We ran r2SCAN on InNbO4 [P2/c] (at 300 K) and found that its Λ<sub>median</sub> of heat-carrying phonons is 38 nm, its median v<sub>g</sub> (heat carriers) is 3.1 km/s and its median τ of heat-carrying phonons is 11 ps.